DFT results

1. AgAl<sub>2</sub>O<sub>3</sub>I (Cm): r2SCAN density of states within about 0.2 eV of the Fermi energy 0.043 states/eV per atom
2. In2GaAs2Sb (P-3m1), +1.12% shear strain between [0001] and [1-100]: PBEsol+D3 density of states within about 0.2 eV of the Fermi energy 0.482 states/eV per atom
3. Ir<sub>2</sub>CuAgAl<sub>4</sub> (C222): r2SCAN density of states within about 0.2 eV of the Fermi energy 0.076 states/eV per atom
4. Cu<sub>2</sub>In (P4/nmm): MS1 density of states within about 0.2 eV of the Fermi energy 0.364 states/eV per atom